Computed values

Ac2O5PtRa (P4/mbm, tetragonal), at a temperature of 300 K; DFT (r2SCAN); lattice thermal conductivity within one 100 nm grain (a) 2.2 W/(m K); lattice thermal conductivity within one 100 nm grain (b) 2.2 W/(m K); lattice thermal conductivity within one 100 nm grain (c) 2.1 W/(m K)
F4MgV (Cmmm, orthorhombic), at a temperature of 600 K; r2SCAN+U; lattice thermal conductivity within one 100 nm grain (a) 5.6 W/(m K); lattice thermal conductivity within one 100 nm grain (b) 5.4 W/(m K); lattice thermal conductivity within one 100 nm grain (c) 8.4 W/(m K)
SSeSi (Ima2, orthorhombic), at a temperature of 300 K; r2SCAN+rVV10; lattice thermal conductivity within one 100 nm grain (a) 9.5 W/(m K); lattice thermal conductivity within one 100 nm grain (b) 0.49 W/(m K); lattice thermal conductivity within one 100 nm grain (c) 0.56 W/(m K)
LuO24Y15 (C2, monoclinic), at a temperature of 300 K; DFT (r2SCAN); lattice thermal conductivity within one 100 nm grain (a) 5.0 W/(m K); lattice thermal conductivity within one 100 nm grain (b) 5.3 W/(m K); lattice thermal conductivity within one 100 nm grain (c) 5.2 W/(m K)
GaCrGeO6 (P42nm), at 600 K; r2SCAN+U; lattice thermal conductivity within one 100 nm grain (a) 4.3 W/(m K); lattice thermal conductivity within one 100 nm grain (b) 4.3 W/(m K); lattice thermal conductivity within one 100 nm grain (c) 5.0 W/(m K)
SrAu2O4 (I41/a), at 300 K; DFT (r2SCAN); lattice thermal conductivity within one 100 nm grain (a) 7.4 W/(m K); lattice thermal conductivity within one 100 nm grain (b) 7.4 W/(m K); lattice thermal conductivity within one 100 nm grain (c) 8.9 W/(m K)
ErNaO2 (C2/c, monoclinic), at a temperature of 300 K; DFT (r2SCAN); lattice thermal conductivity within one 100 nm grain (a) 3.5 W/(m K); lattice thermal conductivity within one 100 nm grain (b) 3.4 W/(m K); lattice thermal conductivity within one 100 nm grain (c) 4.4 W/(m K)
O11P3RuSi (R-3c, rhombohedral), at a temperature of 600 K; DFT (r2SCAN); lattice thermal conductivity within one 100 nm grain (a) 2.2 W/(m K); lattice thermal conductivity within one 100 nm grain (b) 2.2 W/(m K); lattice thermal conductivity within one 100 nm grain (c) 2.5 W/(m K)